DFT results

crystal & space group & case & functional & remark & result \\
\hline
rhombohedral InGaZnO₄ (IGZO) & R3m, rhombohedral & -0.5% [11-20] uniaxial strain & PBE+D3(BJ) & - & hole eff. mass (directional harmonic avg.) 0.975 mₑ; strain energy per atom 0.136 meV per atom; stress along the uniaxial loading direction (positive for tension) -0.736 GPa \\
tetragonal Sn₂LuCsO₆ & I-42m, tetragonal & - & PBEsol & doubtful & hole eff. mass (directional harmonic avg.) 2.124 mₑ \\